{"compound": "uncharged 180° DW in SnS-type SnGeTe₂ monolayer (top sublayer Ge/Te, bottom sublayer Sn/Te)", "system": "wall seeded between two rows, two walls per 10 cells", "method": "DFT-PBEsol", "remark": "not checked against measurements; the wall may be at a saddle, and functionals differ widely", "domain-wall energy per unit length (negative when stripes are favoured) [meV/Å]": 20.07, "wall width from the steepest gradient between rows [Å]": 10.1, "polar displacement ratio u_max/u0 (peak between walls over uniform layer)": 0.95}
{"compound": "uncharged 180° domain wall in an NbOI2-type monolayer of NbOClBr (Cl and Br on alternate bridges, with the metals paired across Cl)", "system": "started between two pairs of chains, two walls per 4 cells", "method": "DFT-PBEsol", "remark": "not checked against measurements; the wall may be at a saddle, and functionals differ widely", "domain-wall energy per unit length (negative when stripes are favoured) [meV/Å]": 0.26, "wall width from the steepest gradient between rows [Å]": 4.0, "polar displacement ratio u_max/u0 (peak between walls over uniform layer)": 1}
{"compound": "uncharged 180° domain wall in an SnS-type monolayer of Sn2SSe (Sn and S above, Sn and Se below)", "system": "wall seeded between two rows, two walls per 6 cells", "method": "DFT (LDA)", "remark": "not checked against measurements; the wall may be at a saddle, and functionals differ widely", "domain-wall energy per unit length (negative when stripes are favoured) [meV/Å]": 7.63, "polar displacement ratio u_max/u0 (peak between walls over uniform layer)": 0.52}
{"compound": "an uncharged 180° domain wall in an SnS-type monolayer of PbGeTe2 (Ge and Te above, Pb and Te below)", "system": "started between two rows, two walls per 10 cells", "method": "r²SCAN+rVV10", "remark": "not checked against measurements; the wall may be at a saddle, and functionals differ widely", "domain-wall energy per unit length (negative when stripes are favoured) [meV/Å]": 51.88, "wall width from the steepest gradient between rows [Å]": 3.7, "polar displacement ratio u_max/u0 (peak between walls over uniform layer)": 1.1}
{"compound": "uncharged 180° domain wall in an SnS-type monolayer of Sn2SeTe (Sn and Se above, Sn and Te below)", "system": "started on a row with a lower metal, two walls per 6 cells", "method": "r²SCAN+rVV10", "remark": "not checked against measurements; the wall may be at a saddle, and functionals differ widely", "domain-wall energy per unit length (negative when stripes are favoured) [meV/Å]": 38.67, "polar displacement ratio u_max/u0 (peak between walls over uniform layer)": 0.91}
{"compound": "uncharged 180° domain wall in an SnS-type monolayer of Sn2STe (Sn and S above, Sn and Te below)", "system": "wall seeded between two rows, two walls per 10 cells", "method": "DFT-PBEsol", "remark": "not checked against measurements; the wall may be at a saddle, and functionals differ widely", "domain-wall energy per unit length (negative when stripes are favoured) [meV/Å]": 27.90, "wall width from the steepest gradient between rows [Å]": 4.5, "polar displacement ratio u_max/u0 (peak between walls over uniform layer)": 0.99}